CoNi4Cu3 (space group P3m1), (11-20) surface, 4.9 Å film
functional: hybrid DFT (HSE06)
work function: 4.24 eV

Al2LaGe2, (11-20) thin film, ~8 Å thick
functional: DFT (LDA)
density of states within about 0.2 eV of the Fermi level: 0.543 states/eV per atom

Pt2FeV (space group Pmmn)
functional: DFT-PBEsol
remark: doubtful
lowest optical phonon at the zone centre (negative if imaginary): 95.28 cm⁻¹

Pd4Pt3Hf (space group Immm), (010)-oriented surface, 4.0 Å thick film
functional: DFT (r2SCAN)
mean distance to the nearest neighbour: 2.663 Å
distance between the film's outermost nuclei: 2.431 Å
shortest distance between two atoms: 2.589 Å